Computed values

1. H loss from AlH(CH₃)₂* to give Al(CH₃)₂* and H* on the Al-terminated (110) facet of Al₃Ti already carrying 6.4 I adatoms per nm², 1.4 nm² of surface per periodic cell: harmonic transition-state theory on RPBE//rev-vdW-DF2 (remark: the layer has a lower arrangement that the search missed; the barrier may be far too high, as the path may not begin at the reactant's lowest pose; counts from the reactant's rearranged layer; the top may be too high, as its layer is in a higher form than the reactant's; any barrier to entering the layer is left out) log10(reaction probability per collision from the gas) at 300 °C, site blocking by the layer ignored -10.9